DFT results

formula, space group, case, theory, result
PbTi3O8, P-421m, (100) surface, band alignment in G0W0 (on r2SCAN's bands), E_vac − E_VBM at the G0W0 level 8.28 eV; G0W0 electron affinity of the most stable surface 5.59 eV
(11-1) SnGeO4 surface, "P21/c, monoclinic", -, band alignment in G0W0 (on r2SCAN's bands), E_vac − E_VBM at the G0W0 level 9.24 eV; G0W0 electron affinity of the most stable surface 5.60 eV
BaBiO2I, P4/nmm, (001) surface, band alignment in G0W0 (on r2SCAN's bands), E_vac − E_VBM at the G0W0 level 8.03 eV; G0W0 electron affinity of the most stable surface 5.15 eV
(010) InGaS3 surface, "Cmc21, orthorhombic", -, band alignment in G0W0 (on r2SCAN's bands), E_vac − E_VBM at the G0W0 level 7.81 eV; EA (G0W0) 4.78 eV
(001) TlBi(AsO4)2 surface, "I-4, tetragonal", -, band alignment in G0W0 (on r2SCAN's bands), E_vac − E_VBM at the G0W0 level 8.62 eV; EA (G0W0) 5.64 eV
MgTeO4, Cmmm, (010) surface, "G₀W₀@r2SCAN, with the vacuum from r2SCAN", E_vac − E_VBM at the G0W0 level 9.27 eV; EA (G0W0) 5.67 eV
(010) BaHg2CdS4 surface, "I222, orthorhombic", -, band alignment in G0W0 (on r2SCAN's bands), E_vac − E_VBM at the G0W0 level 7.61 eV; G0W0 electron affinity of the most stable surface 4.97 eV
(0001) RbAs4O6Br surface, "P6/mmm, hexagonal", -, band alignment in G0W0 (on r2SCAN's bands), E_vac − E_VBM at the G0W0 level 7.80 eV; G0W0 electron affinity of the most stable surface 2.50 eV
LiGaSnO4, P4122, (110) surface, band alignment in G0W0 (on r2SCAN's bands), E_vac − E_VBM at the G0W0 level 8.43 eV; G0W0 electron affinity of the most stable surface 2.89 eV